Simulation summary

- rhombohedral Hf2IrNi3 in No. 166: SOGGA11 formation energy -0.62 eV/atom
- hexagonal ScHf2B6 in No. 191: LDA formation energy -1.06 eV/atom